TiVO4 in Pc (-2.25% uniaxial strain along [010]) was studied in PET-OMat-S (machine-learned potential), where its volume equals 10.5 Å3/atom. Within PBE, YSi2TaO8 in I-4m2, No. 119 ([100] axis strained uniaxially by -1%) is found to have a volume of 11.2 Å3/atom. Hf6VSiC4 in P-6m2 was studied in r2SCAN, where its volume equals 14.7 Å3/atom. Within vdW-DF, In4AuSb5 in R3m, No. 160 (lattice parameters set to In4GaSb5 values) is found to have a density of electronic states g(E) within roughly 0.2 eV on either side of the Fermi level of 0.484 states/eV per atom. Within PBEsol, GeC3O8 in C2 (+3% uniaxial strain along [100]) is found to have a harmonic mean of the directional hole effective masses of 1.986 m₀, a strain energy Es of 2.848 meV atom⁻¹ and a uniaxial stress (tension positive) of 3.822 GPa. Sr3Ti2RuO9 in P4/mmm, No. 123 was studied in PBEsol, where its density of electronic states g(E) within roughly 0.4 eV on either side of the Fermi level equals 0.218 states/eV per atom, its spin polarisation of the electronic states near the Fermi level equals 6.25 % and its maximum spin magnetic moment on a single atom equals 0.294 Bohr magnetons. Within PBEsol, LiBiO3 (lithium bismuthate) in R-3c, No. 167 is found to have a CBM effective mass of 0.54 m₀. Within RPBE, Fe2IrPd in P4/mmm, No. 123 (-0.8% (001) biaxial strain) (remark: doubtful: the average over energy may be far from the value at the Fermi level itself, and can even change the other way) is found to have a density of electronic states g(E) within roughly 0.4 eV on either side of the Fermi level of 0.761 states/eV per atom. Within r2SCAN, VTa2NbS8 in Pmmm, No. 47 is found to have a density of electronic states g(E) within roughly 0.4 eV on either side of the Fermi level of 0.428 states/eV per atom, a spin polarisation of the electronic states near the Fermi level of 28.45 % and a maximum spin magnetic moment on a single atom of 1.610 Bohr magnetons. Within LAK, LiCO2 in P21/c is found to have a theoretical lowest direct bandgap of 3.970 eV. Within LDA, tetragonal PbTiO3 in P4mm (at 8 GPa) (remark: doubtful) is found to have a CBM effective mass of 0.67 m₀. Within PBE, CdFeTe2 in P-4m2, No. 115 (+2% (001) biaxial strain) is found to have a maximum spin magnetic moment on a single atom of 3.040 Bohr magnetons, a strain energy Es of 2.861 meV atom⁻¹ and an average of the two in-plane principal stresses (tension taken as positive) of 0.789 GPa.